Li<sub>La</sub> in hexagonal La<sub>2</sub>O<sub>3</sub> (space group P-3m1) (dopant-favourable growth limit, (Δμ_Li, Δμ_La) = (-2.42, -7.53) eV with respect to the elements) was studied in r²SCAN with HSE06 band edges (remark: not checked against measurements), where its formation energy in the 0 charge state with the Fermi level at the valence band maximum equals 2.54 eV, its formation energy in the -2 charge state with the Fermi level at the valence band maximum equals 5.26 eV and its defect formation enthalpy with the Fermi energy at midgap equals -0.03 eV.

C on O's site in HfZrO4 (space group Pc) (on the O site with 2 Hf + 2 Zr neighbours at a mean 2.19 Å, net spin 0 μB at charge +4 and 1 μB at charge +3, in a metastable form at charge +4) was studied in DD-r²SCAN (remark: it has rearranged away from the named sites; the host also self-traps holes; such barriers missed their lab check, and real ones can be far lower), where its classical hole-capture energy barrier from the crossing of the configuration-coordinate curves, initial charge +3 equals 0.32 eV and its non-radiative hole-capture barrier by Marcus theory, starting from charge state +3 equals 0.24 eV.

Within RPBE//r²SCAN+rVV10, the etch step (*O)3SiF + HF(g) + MeOH(g) → (*O)2SiF2 + *OH + CH3OH(g) (HF breaking the Si-O back bond, with MeOH as the proton's relay) on amorphous SiO2 with 4.1 OH per nm² (at the Si that starts bonded to F at 1.58, O at 1.60, O at 1.61 and O at 1.63 Å, whose 1.63 Å bond breaks, 1.45 nm² cell) (remark: r2SCAN+rVV10 missed its lab check on barriers; one patch of a glass that a learned potential made; one site of one small amorphous model; the reference surface relaxed to a lower form; the surface is metastable, as it has a lower form) is found to have an energy barrier from the adsorbed reactants to the transition state of 0.90 eV, a transition-state energy relative to the separated reactants of 0.52 eV, a ΔE‡_rev (adsorbed products → TS) of 1.95 eV and an overall energy barrier (largest increase from any state to a subsequent one, including desorption) of 0.90 eV.

Within r²SCAN+rVV10 with HSE06 band edges, Co on Mo's site in 2H-MoSe2 (space group P63/mmc) (remark: such peaks were too low in GaN; this method missed its lab check on levels) is found to have a photoluminescence peak energy for radiative recombination of a valence-band hole with the defect in charge state -2 of 0.98 eV.

Within r2SCAN, titanium replacing Hf at the (011) twin boundary in monoclinic HfO<sub>2</sub> (substitution for Hf, distance to boundary plane 0.4 Å, q = 0, one solute atom every 1.13 nm²) (remark: not checked against measurements) is found to have a segregation energy relative to a substitutional site in bulk HfO<sub>2</sub> (negative = favorable segregation) of -0.34 eV.

A C atom (bonded to H, 2 C and Ru, and to Rh of the surface) of intact adsorbed Ru(EtCp)2 on clean (111) surface of rhodium (areal coverage of 1.01 per square nanometer) was studied in RPBE ΔSCF on r²SCAN+rVV10 geometries (remark: not checked against measurements; partly dissociated, with a bond stretched by over 18%), where its carbon 1s core-electron binding energy plus the adsorbate-free surface's work function, relative to C bonded to H, 2 C and Ru in gas-phase bis(ethylcyclopentadienyl)ruthenium(II) (1.43, 1.43 and 2.18 Å from its heavy neighbours) equals -0.63 eV.

Within HSE06-D3(BJ)//r²SCAN+rVV10, the reaction Al* + 3 F* + 2 N2H4(g) → Al vacancy + AlF3(N2H4)2(g) at a top Al atom (originally bonded to 3 F and 3 O) on fluorinated alpha-Al<sub>2</sub>O<sub>3</sub>(0001), 10.2 F/nm² (restructured surface, 1.37 nm² supercell) (remark: not checked against measurements; the surface has many rebuilt forms, and lower ones may exist) is found to have an overall reaction energy per atom removed of 1.75 eV.

Within HSE06, the Ge<sub>Ga</sub>–Fe<sub>Ga</sub> pair in beta-Ga<sub>2</sub>O<sub>3</sub> (charge 0, spin 2, on the Ga site with 4 O at a mean 1.84 Å and the Ga site with 6 O at a mean 2.00 Å, about C1 symmetry, nucleus: O with 2 Ga at 1.79 to 1.90 Å and 1 Fe at 2.06 Å, 2.06 Å from the atom with the most spin) is found to have an isotropic part of the ¹⁷O hyperfine tensor of -11.5 MHz, a ¹⁷O dipolar hyperfine coupling T (A∥ = a<sub>iso</sub> + 2T) of -1.74 MHz, a ¹⁷O quadrupole coupling constant of -4.62 MHz, a quadrupole asymmetry parameter of 0.73, a local spin population from Voronoi analysis of 0.046 electrons and a s contribution to the site's PAW-sphere spin magnetisation of 0.005 electrons.